First-principles data

1. Sc₂CuSe(010) in Cmcm, 10.5 Å thin film: HISS computed band gap 0.00 eV
2. Li₄IrO₄ in I4/m: HSE06 (remark: not the ground state; doubtful: two programs disagree under PBEsol) computed band gap 2.04 eV
3. V₄Mo₅ in C2/m: HSE06 computed band gap 0.00 eV
4. Pd3Au2AgSn6 in C2/m: HISS computed band gap 0.00 eV
5. Rb₄OBr₂ in I4/mmm: HSE06 computed band gap 1.73 eV
6. ZrCoZn(101̄0) in P6̄2m, 5.9 Å thin film: HSE06 computed band gap 0.00 eV
7. PdNi2Si4 in R-3m, (10-11) surface, 12.6 Å film: r²SCAN computed band gap 0.00 eV
8. NiSn₆Bi(110) in C2/m, 10.3 Å thin film: HISS computed band gap 0.00 eV
9. AgCu2Al in Pmmn, (001) surface, 14.0 Å film: r2SCAN+SOC computed band gap 0.00 eV
10. Au₃Sn₂Bi₂(110) in C2/m, 8.1 Å thin film: HSE06 computed band gap 0.00 eV
11. Sc₂BiSbO₈(010) in Cmmm, 10.4 Å thin film: HSE06 computed band gap 2.07 eV
12. Cs₂MgPbP₂ in P4̄m2: HSE06 computed band gap 0.00 eV